DFT results

Calculations on a Zn atom (bonded to 4 O; 2.85 Å from the defect) at an O vacancy holding one H (charge +1; as H on metal; the missing O was bonded to 1 In and 3 Zn; nearest metals Zn at 1.8 Å, In at 2.1 Å, Zn at 2.5 Å, Zn at 2.6 Å and Zn at 2.9 Å) in a-InZnO (In:Zn = 1:3) with r2SCAN meta-GGA (remark: not checked against measurements; a learned potential made the glass; without the cell's charged background, about 0.2 eV higher per unit of positive charge; with the core hole its sign may differ) yield an initial-state Zn 1s core-level binding energy shift relative to the Zn average in the defect-free film of 0.52 eV and a change in the atom's initial-state Zn 1s binding energy on introducing the defect of 0.13 eV.
With r2SCAN meta-GGA, we obtain for a Zn atom (bonded to 4 O; 3.37 Å from the defect) at interstitial H (charge -1; as a hydroxyl; nearest metals Zn at 2.4 Å, Zn at 2.4 Å, Zn at 2.4 Å, Zn at 2.6 Å and Zn at 2.7 Å) in a-InZnO (In:Zn = 1:5) (remark: not checked against measurements; a learned potential made the glass; metals trap two of the electrons, and in HSE06 such forms are almost never as stable as charge +1; includes a lasting rearrangement of the glass; without the cell's charged background, about 0.2 eV higher per unit of positive charge; with the core hole its sign may differ) an initial-state Zn 1s core-level binding energy shift relative to the Zn average in the defect-free film of 0.02 eV and a change in the atom's initial-state Zn 1s binding energy on introducing the defect of 0.11 eV.